DFT-PBE run on tetragonal PtSmSi3 (I4mm, no. 107) finished: calculated band gap = 0.00 eV
DFT-r2SCAN run on orthorhombic nickel germanide (Pnma, no. 62), (010) surface, 7.0 Å film finished: calculated band gap = 0.00 eV
DFT-PBE run on trigonal InAl5Ag6O12 (P-31m, no. 162) finished: calculated band gap = 1.38 eV
DFT-PBE run on hexagonal Ti6CSi2 (P-62m, no. 189) finished: calculated band gap = 0.00 eV
r2SCAN+SOC run on hexagonal WZrC2 (P-6m2, no. 187) finished: calculated band gap = 0.00 eV
PBE+D3(BJ) run on BaSrH3NO6 (P-6) finished: calculated band gap = 2.88 eV
DFT-r2SCAN run on pyrite-type palladium diarsenide, (001) surface, 12.2 Å film finished: calculated band gap = 0.00 eV
PBE0@PBE run on monoclinic ordered InSbS1.5Te1.5 (Cm, no. 8) finished: calculated band gap = 0.96 eV